Simulation summary

FeNi14Zn (Amm2)
functional: DFT-r2SCAN
electrons per atom (filled shells, Fe 3d): 6.6
band centre from the Fermi level (filled shells, Fe 3d): -3.51 eV
electrons per atom (filled shells, Ni 3d): 8.8
band centre from the Fermi level (filled shells, Ni 3d): -2.30 eV
electrons per atom (filled shells, Zn 3d): 9.9
band centre from the Fermi level (filled shells, Zn 3d): -7.63 eV

CoGeAsO6 (C2/c)
functional: r2SCAN+U
theoretical band gap: 0.97 eV

In2Cr3F8 (P-1)
functional: DFT-HSE06
theoretical least direct gap: 2.79 eV

Hf6AlSn (P4/mmm)
functional: DFT-r2SCAN
width of hyperbolic range: 0.00 eV
mean interband ε2 from 800 to 2500 nm: 48

Ni7UO2(BO4)2(BO3)2 (Pnnm)
functional: r2SCAN+U shifted to the HSE06 gap
refractive index at long wavelengths: 2.03
electronic permittivity: 4.12
refractive index at 589 nm: 2.12
birefringence at long wavelengths: 0.023
birefringence at 589 nm: 0.052
onset of direct absorption at 1 per μm: 2.61 eV

Rb3Ca2Br2Cl5 (I4/mmm)
functional: r2SCAN + spin-orbit coupling
valence spin splitting: 0.00 meV
valence spin splitting coefficient α: 0.00 eV Å
conduction spin splitting: 0.00 meV
conduction spin splitting coefficient α: 0.00 eV Å

La3Cu4Ga4 (Immm)
functional: DFT-r2SCAN
theoretical band gap: 0.00 eV

Ba3In2O4S2 (I4/mmm)
functional: r2SCAN shifted to the HSE06 gap
theoretical onset above band gap: 0.10 eV
onset of direct absorption at 10 per μm: 3.96 eV
direct absorption at 589 nm: 3.2 per μm
efficiency of an ideal solar cell 0.5 μm thick by direct absorption: 26.5 %

C11H9BrN4S (Pc)
functional: r2SCAN+rVV10
mean electron effective mass: 7.90 electron masses

V3SBr6Cl (Cm)
functional: r2SCAN+U+rVV10
hole mass within layers: 7.5 m_e
hole density of states mass: 5.5 m_e
effective density of valence states at 300 K: 3.2e+20 per cm³
distance to the next valence band of its spin: 0.00 eV
distance to the valence top of the other spin: 0.58 eV

ordered Ba3AsI1.5Cl0.5 (C2/m)
functional: r2SCAN+rVV10
quadrupole coupling size (Cl): 0.835 MHz
highest NQR line (Cl): 0.418 MHz

CaZn3 (R-3m)
functional: DFT-r2SCAN
nearest neighbours (Zn–Zn): 2.61 Å
nearest neighbours (Ca–Zn): 3.14 Å

V4Zn (I4/mmm)
functional: DFT-r2SCAN
volume: 13.7 Å³ per atom

ordered In0.5Al0.5F2 (C2/m)
functional: r2SCAN+rVV10
electron mass (along b): 0.43 m_e
electron mass (at 21° from c): 0.85 m_e
electron mass (at 5° from [101]): 1.1 m_e

C20H10Cl2N2O2 (P-1)
functional: r2SCAN+rVV10
electron mass (at 3° from b): 1.4 m_e
electron mass (at 4° from a): 3.7 m_e
electron mass (normal to the ab plane): 25 m_e

TiNb11 (Cmmm)
functional: DFT-r2SCAN
absorption of a small sphere in water (400 to 700 nm): 14 μm²/μm³
absorption of a small sphere in water (700 to 1350 nm): 4.1 μm²/μm³

NbPd14Ag (P4/mmm)
functional: DFT-r2SCAN
volume: 15.2 Å³ per atom

ordered Rb0.5K0.5InCl2 (P2/m)
functional: r2SCAN+rVV10
nearest neighbours (K–Cl): 3.14 Å
nearest neighbours (In–Cl): 3.16 Å
nearest neighbours (Rb–Cl): 3.21 Å

Li4TcH6 (C2/c)
functional: r2SCAN shifted to the HSE06 gap
refractive index at long wavelengths: 2.19
electronic permittivity: 4.78
refractive index at 589 nm: 1.90
birefringence at long wavelengths: 0.227
birefringence at 589 nm: 0.330
onset of direct absorption at 1 per μm: 1.64 eV

Zr4SnAsN2 (P-6m2)
functional: DFT-r2SCAN
nearest neighbours (Zr–N): 2.30 Å
nearest neighbours (Zr–As): 2.72 Å
nearest neighbours (Zr–Sn): 3.07 Å

MoGaAl (P1)
functional: DFT-r2SCAN
nearest neighbours (Ga–Al): 2.58 Å
nearest neighbours (Mo–Al): 2.63 Å
nearest neighbours (Mo–Ga): 2.64 Å

HfTiMnCo (P4mm)
functional: DFT-r2SCAN
nearest neighbours (Ti–Mn): 2.57 Å
nearest neighbours (Ti–Co): 2.64 Å
nearest neighbours (Hf–Mn): 2.69 Å

half-Heusler HfPtGe
functional: DFT-r2SCAN
bulk over shear modulus: 2.42
longitudinal sound speed: 4.46 km/s
transverse sound speed: 2.30 km/s
mean sound speed: 2.58 km/s
Debye temperature: 286 K
minimum lattice thermal conductivity: 0.70 W/(m K)

AuSiP (R3m)
functional: DFT-r2SCAN
electron density of states mass: 0.59 m_e
effective density of conduction states at 300 K: 1.1e+19 per cm³
distance to the next conduction band: 1.45 eV
hole mass: 0.26 m_e
hole density of states mass: 3.1 m_e
effective density of valence states at 300 K: 1.4e+20 per cm³